Calculated properties

Task: estimate the r2SCAN+rVV10 result for the 197Au Mössbauer spectrum of AgAuO2 (C2/m).
Answer: nuclear quadrupole splitting of Au -1.02 mm/s, electric field gradient (EFG) V_zz at gold nuclei -9.49 ×10²¹ V/m² and EFG asymmetry parameter η at the Au site 0.25

Q: What does r2SCAN give for Zr₅₈Cu₄₂ amorphous alloy (remark: a learned potential made the glass; the density missed its lab check)?
A: The Young's modulus E is 59.164 GPa, the mean coordination by solid-angle shells is 12.190 and the mean bond length by solid-angle shells is 2.96 Å.